Simulation summary

Crystal, System, Functional, Remark, Result
the reaction H2O* + O* → 2 OH* on Mo(110) precovered with 10.7 O per nm², 1.12 nm² cell, harmonic transition-state theory on optB88-vdW//rev-vdW-DF2, the same calculation in rev-vdW-DF2 missed its lab check on clean surfaces' barriers; the layer has a lower arrangement that the search missed, base-10 logarithm of the per-site reverse rate constant in s⁻¹ at 300 °C and unit coverages 6.0
decomposition of adsorbed Al(CH3)Br to adsorbed AlBr and adsorbed CH3 on the W(110) surface, -, harmonic transition-state theory on rev-vdW-DF2, "this method missed its lab check on barriers; the barrier may be far too high, as the path may not begin at the reactant's lowest pose; no saddle, as the path falls straight to the products", base-10 logarithm of the per-site reverse rate constant in s⁻¹ at 300 °C and unit coverages 8.4
the reaction SiCl4* → SiCl3* + Cl* on Ru(0001), -, harmonic transition-state theory on RPBE//rev-vdW-DF2, -, base-10 logarithm of the per-site reverse rate constant in s⁻¹ at 300 °C and unit coverages -9.2; log10 of the reactive uptake coefficient per gas-surface collision at T = 300 °C -13.0
"SiH4* dissociation to SiH3* + H* over Ti-precovered (17.6 nm⁻²), Si-terminated C54-TiSi2(111)", lateral cell area: 1.36 nm², harmonic transition-state theory on RPBE//rev-vdW-DF2, the program warned about an electronic state; an adsorbed state may be short-lived; the saddle is mainly another motion than the bond's breaking, base-10 logarithm of the per-site reverse rate constant in s⁻¹ at 300 °C and unit coverages -6.5
decomposition of adsorbed Al(CH3)3Cl to adsorbed Al(CH3)2Cl and adsorbed CH3 on the Rh(211) surface, -, harmonic transition-state theory on rev-vdW-DF2, this method missed its lab check on barriers, base-10 logarithm of the per-site reverse rate constant in s⁻¹ at 300 °C and unit coverages -2.3
reaction Mo((CH3)3CN)2(N(CH3)2)2* → Mo((CH3)3CN)(N(CH3)2)2* + (CH3)3CN* on Si-terminated hexagonal MoSi2(10-11), -, harmonic transition-state theory on RPBE//rev-vdW-DF2, the saddle has no imaginary mode on a rigid slab, base-10 logarithm of the per-site reverse rate constant in s⁻¹ at 300 °C and unit coverages -10.1; log10 of the reactive uptake coefficient per gas-surface collision at T = 300 °C -29.2
elementary step AlH(CH3)2Br* → AlH(CH3)Br* + CH3* on Al-terminated γ-phase TiAl(110), -, harmonic transition-state theory on RPBE//rev-vdW-DF2, further bonds break past the saddle, base-10 logarithm of the per-site reverse rate constant in s⁻¹ at 300 °C and unit coverages 6.2